D022 Al3Ti, (001) biaxial strain, ε = -0.75% by DFT-PBEsol -> minimum optical phonon frequency ω_min at the Γ point (imaginary modes negative) 204.5 cm^-1, basal-plane resistivity due to electron-phonon scattering at 300 K 8.909 μΩ cm, phonon-limited resistivity along the c axis at 300 K 9.879 μΩ cm, e-ph coupling constant 0.154, electronic MFP λ_e (T = 300 K) 16.55 nm [measured: Al3Ti (I4/mmm): resistivity = 20 μΩ cm (film, approximate value)]
AuInPdSb (P3m1, #156) by PET-OMat-S (machine-learned potential) (remark: without LO-TO splitting) -> ω_max(Γ) 180 cm^-1
rhombohedral BaO3Ti by DFT-HSE06 -> calculated energy band gap 3.74 eV [measured: BaO3Ti (P4mm): band gap = 3.4 eV (bulk)]
NaAg2 (Fd-3m), +1.5% biaxial strain in the (001) plane, other dimensions held by DFT-PBEsol -> ρλ along the c-axis 14.00 10⁻¹⁶ Ω m², strain energy 3.501 meV atom⁻¹, mean in-plane normal stress in the tension-positive convention 1.773 GPa